{"compound": "ReW3Zr2", "space_group": "P4332", "method": "r²SCAN", "net magnetization [μB/atom]": 0.00}
{"compound": "Bi7Mg8", "space_group": "P-3m1", "method": "r2SCAN+rVV10", "net magnetization [μB/atom]": 0.00}
{"compound": "Ti4CsAsO2Te2", "space_group": "P4/mmm", "method": "r²SCAN", "remark": "the magnetic order is undecided", "net magnetization [μB/atom]": 0.00}
{"compound": "NbGa4O8", "space_group": "C2/m", "method": "r²SCAN", "net magnetization [μB/atom]": 0.00}